Computed values

At the r2SCAN level, Y3Cu4Ga4 (space group Immm) shows a density of 6.754 g/cm³, a mean distance to the nearest neighbour of 2.637 Å, a lattice constant a of 4.142 Å, a lattice constant b of 6.752 Å, a lattice constant c of 14.06 Å and a mean distance from Cu to its 6 nearest neighbours of 2.658 Å.